Calculated properties

We ran PBE on neutral H at an interstitial site in hexagonal NbLiO2 (space group P6_3/mmc) (32-atom supercell at +1% (0001) epitaxial strain) and found that its largest shift of a host atom is 0.122 Å. We ran PBEsol on neutral interstitial Ga in triclinic Al2GaInSe6 (space group P1) (calculated in a cell of 30 atoms) and found that its largest shift of a host atom is 1.283 Å. We ran PBEsol on a neutral vacancy on the O sublattice in tetragonal ZrO2 (calculated in a cell of 48 atoms) and found that its largest shift of a host atom is 0.146 Å. When neutral interstitial Ge in trigonal Sn3CGe2 (space group P3m1) (calculated in a cell of 24 atoms) is calculated with PBEsol, the largest shift of a host atom is 0.815 Å.